[DFT-PBEsol] CuZn [R3̄m], zinc-site aluminum, 1 out of 16: lattice parameter a = 2.616 Å, lattice parameter c = 12.49 Å, average distance from the impurity site to the 12 nearest atoms = 2.600 Å, volumetric strain based on volume per atom = 0.268 %
[DFT-PBEsol] Ga₃Al₃As₂Sb₄ [Cm], antimony-site tin (site 4 of 4), dopant: Sn, 12.5%: lattice parameter a = 22.15 Å, unit-cell parameter b = 4.205 Å, lattice parameter c = 7.354 Å, average distance from the impurity site to the 4 nearest atoms = 2.602 Å, volumetric strain based on volume per atom = 0.011 %
[r2SCAN+D3(BJ)] ordered In₀.₇₅Ga₀.₂₅Se₀.₇₅S₀.₂₅ [P3m1], gallium-site germanium, 1 out of 4: lattice parameter a = 3.934 Å, lattice parameter c = 16.57 Å, average distance from the impurity site to the 4 nearest atoms = 2.610 Å, volumetric strain based on volume per atom = 0.720 %
[DFT-PBE] Fe₂Co₃Ni₃ [Pmmm]: lattice parameter a = 3.521 Å, unit-cell parameter b = 3.541 Å, lattice parameter c = 7.121 Å
[DFT-PBEsol] TaNbC [P3m1]: lattice parameter a = 3.101 Å, lattice parameter c = 4.932 Å
[DFT-PBE] MoNiSi [F4̄3m]: lattice parameter a = 5.600 Å, theoretical density = 6.910 g/cm³, mean nearest-neighbour (NN) spacing = 2.425 Å, min. internuclear distance = 2.425 Å
[DFT-PBEsol] CaCo₂As₂, (101) thin film, roughly 11 angstroms thick, using the ordered phase's crystallographic axes: lattice parameter a = 3.953 Å, unit-cell parameter b = 10.84 Å, mean nearest-neighbour (NN) spacing = 2.384 Å, height difference Δz between the highest and lowest atoms = 10.19 Å
[DFT-PBE] galena (PbS) [Fm3̄m], lead-site gold, dopant: Au, 6.25%: lattice parameter a = 6.014 Å, average distance from the impurity site to the 6 nearest atoms = 3.038 Å, volumetric strain based on volume per atom = 0.331 %
[DFT-r2SCAN] Ba₂ZrSnO₆ [P4/mmm], zirconium-site indium, 1 out of 4: lattice parameter a = 5.902 Å, lattice parameter c = 4.189 Å, average distance from the impurity site to the 6 nearest atoms = 2.147 Å, volumetric strain based on volume per atom = 0.628 %
[DFT-PBEsol] GeSb₂Te₄, nanosheet: lattice parameter a = 4.206 Å, height difference Δz between the highest and lowest atoms = 10.73 Å
[DFT-PBEsol] ZrNiSi2 [Pmn21]: lattice parameter a = 3.846 Å, unit-cell parameter b = 5.642 Å, lattice parameter c = 5.184 Å, theoretical density = 6.085 g/cm³, mean nearest-neighbour (NN) spacing = 2.442 Å, min. internuclear distance = 2.343 Å
[DFT-PBE] CsVAs₂Te₇ [C2]: lattice parameter a = 10.77 Å, unit-cell parameter b = 11.71 Å, lattice parameter c = 7.618 Å, theoretical density = 4.314 g/cm³, mean nearest-neighbour (NN) spacing = 2.769 Å, lattice parameter β (conventional cell) = 100.6 deg